Na2In2SnSe6 [C2/m] by r2SCAN+rVV10 -> electron occupation of the 4p subshell per selenium atom 4.7, Se 4p-band center vs. VBM (occupied states) -1.82 eV
La6MgZn2 [Immm] by DFT-r2SCAN -> electron occupation of the 5d subshell per lanthanum atom 2.5, centroid of the occupied La 5d PDOS (EF = 0) -1.00 eV, electron occupation of the 4f subshell per lanthanum atom 0.1, centroid of the occupied La 4f PDOS (EF = 0) -0.63 eV, electron occupation of the 3d subshell per zinc atom 9.9, centroid of the occupied Zn 3d PDOS (EF = 0) -7.17 eV
AgAuIn2 [Amm2] by DFT-r2SCAN -> electron occupation of the 5p subshell per indium atom 2.0, centroid of the occupied In 5p PDOS (EF = 0) -3.57 eV
V2Te3Se [C2/m] by r2SCAN+rVV10 -> electron occupation of the 4p subshell per selenium atom 4.5, centroid of the occupied Se 4p PDOS (EF = 0) -3.34 eV
NiRh4Pd [P4/mmm] by DFT-r2SCAN -> electron occupation of the 3d subshell per nickel atom 8.7, centroid of the occupied Ni 3d PDOS (EF = 0) -2.22 eV, electron occupation of the 4d subshell per rhodium atom 8.2, centroid of the occupied Rh 4d PDOS (EF = 0) -2.96 eV, electron occupation of the 4d subshell per palladium atom 9.2, centroid of the occupied Pd 4d PDOS (EF = 0) -3.17 eV
C20H10Cl2N2O2 [P-1] by r2SCAN+rVV10 -> electron occupation of the 2p subshell per carbon atom 2.6, C 2p-band center vs. VBM (occupied states) -5.68 eV, electron occupation of the 1s subshell per hydrogen atom 0.6, H 1s-band center vs. VBM (occupied states) -6.96 eV, electron occupation of the 2p subshell per oxygen atom 4.7, O 2p-band center vs. VBM (occupied states) -3.73 eV
CrPd3Au4 [Immm] by DFT-r2SCAN -> electron occupation of the 3d subshell per chromium atom 4.9, centroid of the occupied Cr 3d PDOS (EF = 0) -1.54 eV, electron occupation of the 4d subshell per palladium atom 9.4, centroid of the occupied Pd 4d PDOS (EF = 0) -2.40 eV, electron occupation of the 5d subshell per gold atom 9.7, centroid of the occupied Au 5d PDOS (EF = 0) -4.24 eV
BiCdS2Cl [Pnma] by DFT-r2SCAN -> electron occupation of the 6s subshell per bismuth atom 1.9, Bi 6s-band center vs. VBM (occupied states) -9.72 eV, electron occupation of the 6p subshell per bismuth atom 2.2, electron occupation of the 4d subshell per cadmium atom 10, Cd 4d-band center vs. VBM (occupied states) -7.49 eV, electron occupation of the 3p subshell per sulfur atom 4.8